With RPBE//rev-vdW-DF2, we obtain for Al(CH₂CHCH₂)(N(CH₃)₂)(a) → Al(CH₂CHCH₂)(a) + N(CH₃)₂(a) on mixed Al/Ni-terminated NiAl (110) (remark: the saddle has no imaginary mode on a rigid slab) a reaction barrier measured from the adsorbed reactant of 0.87 eV.
With rev-vdW-DF2, we obtain for the reaction MoCp(CO)2(NO)* → MoCp(CO)(NO)* + CO* on Mo(110) precovered with 1.1 (Cp) per nm² (1.75 nm² of surface per periodic cell) (remark: this method missed its lab check on clean surfaces' barriers; it may split as it lands; the barrier may be too high, as the path starts above the reactants' lowest state) a reaction barrier measured from the adsorbed reactant of 0.76 eV.
With rev-vdW-DF2, we obtain for CH₂CHC(C)O* → CHCHC(C)O* + H* on Ru(10-15) (remark: this method missed its lab check) a reaction barrier measured from the adsorbed reactant of 0.95 eV.
With optB88-vdW//rev-vdW-DF2, we obtain for the elementary step AlH(CH₃)Cl* → AlHCl* + CH₃* on IrAl(110) with mixed Al/Ir termination (remark: the same calculation in rev-vdW-DF2 missed its lab check; a bond is so stretched that an adsorbate may be little more than its pieces) a reaction barrier measured from the adsorbed reactant of 0.85 eV.
Calculations on the reaction Ta(N(CH3)2)* → Ta* + N(CH3)2* on Si-terminated TaSi2(10-12) with r²SCAN+rVV10//rev-vdW-DF2 (remark: the same calculation in rev-vdW-DF2 missed its lab check; the surface itself rearranges) yield a reaction barrier measured from the adsorbed reactant of 1.17 eV.
Calculations on cyclo[CH(O)CH₂CH₂CHCHCH₂CH₂CH]* + * → cyclo[CCH(O)CH₂CH₂CHCHCH₂CH₂]* + H* over Ir(111) with rev-vdW-DF2 (remark: this method missed its lab check) yield a reaction barrier measured from the adsorbed reactant of 0.22 eV.
With optB88-vdW//rev-vdW-DF2, we obtain for SiBrCl₃_ads → SiBrCl₂_ads + Cl_ads on silicon-terminated Mo₅Si₃(110) (remark: the same calculation in rev-vdW-DF2 missed its lab check) a reaction barrier measured from the adsorbed reactant of 0.56 eV and a transition-state energy relative to the gas-phase reactant of 0.00 eV.
Calculations on CH₃CH(C)CH₃(ads) → CH₃C(C)CH₃(ads) + H(ads) on CoAl(110) with mixed Al/Co termination with rev-vdW-DF2 (remark: this method missed its lab check) yield a reaction barrier measured from the adsorbed reactant of 0.61 eV.
With rev-vdW-DF2, we obtain for the reaction MoCp2(NH)* → MoCp(NH)* + (Cp)* on Mo/N-terminated β-Mo2N(001) (remark: this method missed its lab check; the program warned about an electronic state; the barrier may be far too high, as the path may not begin at the reactant's lowest pose) a reaction barrier measured from the adsorbed reactant of 0.66 eV.
With r²SCAN+rVV10//rev-vdW-DF2, we obtain for Al(CH₃)₂BrCl_ads → Al(CH₃)₂Cl_ads + Br_ads on aluminum-terminated Al₃Ti(110) (remark: the same calculation in rev-vdW-DF2 missed its lab check) a reaction barrier measured from the adsorbed reactant of 0.53 eV.
Calculations on isomerization of the cyclic adsorbate cyclo[CCCHCHCH]* to ring-opened CCHCHCHC* on Rh(211) with rev-vdW-DF2 (remark: this method missed its lab check) yield a reaction barrier measured from the adsorbed reactant of 0.44 eV.
With RPBE//rev-vdW-DF2, we obtain for the reaction Ta(CH3NCH2)(N(CH3)2)* → Ta(N(CH3)2)* + CH3NCH2* on Al-terminated Al3Ta(110) (remark: a much lower path may exist) a reaction barrier measured from the adsorbed reactant of 1.85 eV.